DFT results

tetragonal Nb4N5 (space group I4/m, No. 87), P substitutional on N (P_N) (4-fold site), 5% P by DFT (r2SCAN) => density of states within about 0.4 eV of the Fermi level 0.264 states/eV per atom
Sc2GeS (space group R-3m), Cl substituting for S, 1 in 7 by DFT (LDA) => density of states within about 0.4 eV of the Fermi level 0.297 states/eV per atom
triclinic AuInAs2 (space group P-1, No. 2) by DFT (PBEsol) => density of states within about 0.4 eV of the Fermi level 0.244 states/eV per atom
AlB2-type scandium diboride (space group P6/mmm, No. 191), Ga substitutional on Sc (Ga_Sc), 25% Ga by DFT (PBEsol) => density of states within about 0.4 eV of the Fermi level 0.303 states/eV per atom
Ga2S2Te, sheet by DFT (r2SCAN) => density of states within about 0.4 eV of the Fermi level 0.242 states/eV per atom
tetragonal AlIr2Mo (space group P4/mmm, No. 123), Mn substitutional on Ir (Mn_Ir), 1 in 16 by DFT (r2SCAN) => density of states within about 0.4 eV of the Fermi level 0.363 states/eV per atom
tetragonal Sn2Pt2MnLi (space group P-4m2, No. 115) by HSE12s => density of states within about 0.4 eV of the Fermi level 0.407 states/eV per atom, spin polarisation near the Fermi level -6.06 %, largest spin moment on one atom 4.576 μB, energy of mixing from LiPtSn and MnPtSn in the F-43m structure 6.901 meV/atom
hexagonal Mo5Ta2C3N4 (space group P-6m2, No. 187), P substitutional on C (P_C) (next to 3 Mo and 3 Ta), 8.33% P by DFT (PBEsol) => density of states within about 0.4 eV of the Fermi level 0.405 states/eV per atom
monoclinic Bi3AuNi (space group P2_1/m, No. 11) by DFT (LDA) => density of states within about 0.4 eV of the Fermi level 0.443 states/eV per atom
Ni3Sn-type InTi3, Pd substitutional on In (Pd_In), 1 in 6 by v2-sregTM => density of states within about 0.4 eV of the Fermi level 1.318 states/eV per atom
D024 TiPt3 (space group P63/mmc) by hybrid DFT (HSE06) => density of states within about 0.4 eV of the Fermi level 0.244 states/eV per atom
IrCuO3 (space group C2/m) by optPBE-vdW => density of states within about 0.4 eV of the Fermi level 0.649 states/eV per atom